formula; space group; functional; result
Ag3In4; P6/mmm, no. 191; DFT-r2SCAN; "interband contribution to ε2 at 3 eV 5.4; interband contribution to ε2 at 5 eV 2.4"
MgCd2Se3; Imm2, no. 44; r²SCAN+rVV10; bulk modulus B0 53 GPa
TiNb3Ga2C2; P3m1; DFT-r2SCAN; "real part of the dielectric constant at a wavelength of 633 nm 5.9; Im(ε) at 633 nm 18"
LaMnC2; Amm2, no. 38; DFT-r2SCAN; "La magnetic moment -0.12 μB; Mn magnetic moment 2.67 μB; C magnetic moment -0.07 μB"
K6Zn3F14; P3, no. 143; DFT-r2SCAN; "NN Zn–F separation 1.87 Å; NN K–F separation 2.58 Å"
Ce3AlVS7; P63, no. 173; r²SCAN shifted to the HSE06 gap; "calculated offset of the absorption onset above the band gap 0.01 eV; direct absorption edge (α = 10 μm⁻¹) 2.97 eV; direct contribution to the absorption coefficient at 589 nm 0.00 per μm; ideal solar cell efficiency for a 0.5 μm thick absorber with direct absorption only 11.4 %"
MgIn2(BO3)2; P-1, no. 2; DFT-r2SCAN; "hole effective mass mh* at 3° from [010] 1.2 mₑ; hole effective mass at 21° from the normal to the bc plane 2.6 mₑ; effective hole mass along a direction tilted 16° from the normal to the a–b plane 11 mₑ"
TlCuF3; I4/mcm, no. 140; r²SCAN+U; net spin moment 0.00 μB/atom